BEEF-vdW run on Fe5NiB6 (Amm2, orthorhombic), V_Fe^0 (site 2 of 3), 36-atom supercell finished: density of states N(E) averaged over approximately EF ± 0.4 eV = 0.664 states/eV per atom, spin polarization near the Fermi level = -40.06 %, cell spin magnetic moment = 11.55 μB, max. atomic spin moment ms = 1.148 μB
optB86b-vdW run on Mg2FeO4 (I41/amd, tetragonal), N_i^0, 28-atom supercell finished: density of states N(E) averaged over approximately EF ± 0.4 eV = 0.290 states/eV per atom, spin polarization near the Fermi level = 34.95 %, cell spin magnetic moment = 18.5 μB, max. atomic spin moment ms = 3.827 μB
r²SCAN+SOC run on AuNi5Se8 (I-4m2, tetragonal), Bi_Se (next to 1 Au and 3 Ni), substituted fraction x = 1/16 finished: density of states N(E) averaged over approximately EF ± 0.4 eV = 0.580 states/eV per atom
r2SCAN run on Mn3CoAl4 (P4/mmm, tetragonal) finished: density of states N(E) averaged over approximately EF ± 0.4 eV = 0.469 states/eV per atom, spin polarization near the Fermi level = -32.67 %, max. atomic spin moment ms = 2.894 μB
r²SCAN+SOC run on Ca2Ir2Al3 (C2/m, monoclinic), V_Ca^0, 28-atom supercell finished: density of states N(E) averaged over approximately EF ± 0.4 eV = 0.464 states/eV per atom
r²SCAN+rVV10 run on TiMo3S5Se3 (Cm, monoclinic) finished: density of states N(E) averaged over approximately EF ± 0.4 eV = 0.295 states/eV per atom
r2SCAN run on Au3AgSn3 (R-3, rhombohedral) finished: density of states N(E) averaged over approximately EF ± 0.4 eV = 0.338 states/eV per atom
PBEsol run on IrPtTe6 (R-3), Mn substituting for Ir, 1 in 4 finished: density of states N(E) averaged over approximately EF ± 0.4 eV = 0.434 states/eV per atom, spin polarization near the Fermi level = -5.02 %, cell spin magnetic moment = 1.42 μB, max. atomic spin moment ms = 1.616 μB
PBEsol run on HfTa3C3 (R3m, rhombohedral), Ti_Ta (site 3 of 3), substituted fraction x = 1/12 finished: density of states N(E) averaged over approximately EF ± 0.4 eV = 0.432 states/eV per atom
HSE06 run on Y2Pt3PdGa4 (C222), Ge substituting for Ga (site 2 of 3), 1 in 12 finished: density of states N(E) averaged over approximately EF ± 0.4 eV = 0.390 states/eV per atom
LDA (VWN) run on Ti2MoNi (P4/mmm, tetragonal) finished: density of states N(E) averaged over approximately EF ± 0.4 eV = 0.941 states/eV per atom
r2SCAN run on TiCu3Te3Se (R3m, rhombohedral), P_Te, substituted fraction x = 1/12 finished: density of states N(E) averaged over approximately EF ± 0.4 eV = 0.625 states/eV per atom
r²SCAN+SOC run on Ir5Rh3 (Cmmm, orthorhombic) finished: density of states N(E) averaged over approximately EF ± 0.4 eV = 1.045 states/eV per atom
HISS run on RhSi2 (Cmce, orthorhombic), Si_i^0, 48-atom supercell finished: density of states N(E) averaged over approximately EF ± 0.4 eV = 0.195 states/eV per atom
PBEsol run on In4SnSe8 (R3m), I substituting for Se (next to 3 In), 1 in 16 finished: density of states N(E) averaged over approximately EF ± 0.4 eV = 0.135 states/eV per atom
r²SCAN+rVV10 run on Zr2ZnSi (Amm2), neutral Zr vacancy (next to 3 Si and 4 Zn), 28-atom cell finished: density of states N(E) averaged over approximately EF ± 0.4 eV = 0.632 states/eV per atom
r²SCAN+SOC run on SrPt5Sb (P-1), neutral Sb vacancy, 42-atom cell finished: density of states N(E) averaged over approximately EF ± 0.4 eV = 0.662 states/eV per atom
HSE06 run on Ta2NbWCo8 (P3m1, trigonal) finished: density of states N(E) averaged over approximately EF ± 0.4 eV = 0.513 states/eV per atom, spin polarization near the Fermi level = -7.38 %, max. atomic spin moment ms = 2.177 μB
PBEsol run on MgAu2Sn (P4/mmm, tetragonal), B_i^0, 32-atom supercell finished: density of states N(E) averaged over approximately EF ± 0.4 eV = 0.325 states/eV per atom
HSE06 run on Mg2Eu (P63/mmc) finished: density of states N(E) averaged over approximately EF ± 0.4 eV = 0.627 states/eV per atom, spin polarization near the Fermi level = 5.63 %, max. atomic spin moment ms = 7.128 μB
r2SCAN run on Au5Ag4Zn4 (P-1, triclinic), Ag_Au^0 (next to 3 Ag, 4 Au and 5 Zn), 26-atom supercell (remark: doubtful) finished: density of states N(E) averaged over approximately EF ± 0.4 eV = 0.295 states/eV per atom
HSE06 run on Sc4PdCu2Ga (R-3m), neutral Ga-on-Sc antisite (8-fold site), 32-atom cell finished: density of states N(E) averaged over approximately EF ± 0.4 eV = 0.512 states/eV per atom
MS-B86bl run on Ba3Au (Cmcm, orthorhombic), V_Ba^0 (14-fold site), 24-atom supercell finished: density of states N(E) averaged over approximately EF ± 0.4 eV = 1.208 states/eV per atom
SCAN run on MgRhGa (P31m) finished: density of states N(E) averaged over approximately EF ± 0.4 eV = 0.363 states/eV per atom